Simulation summary

1. cubic trichromium silicide (Pm$\bar{3}$n), randomly placed Si atoms on Cr sites, concentration 8% on the chromium sublattice, 6.2 per 100 sites overall: DFT (PBEsol) density of states at the Fermi level 0.73 states/(eV atom)
2. hexagonal tungsten monocarbide (P$\bar{6}$m2), randomly placed Cl atoms on C sites, concentration 24% on the carbon sublattice, 11.8 per 100 sites overall: r2SCAN on PBEsol geometries density of states at the Fermi level 0.37 states/(eV atom)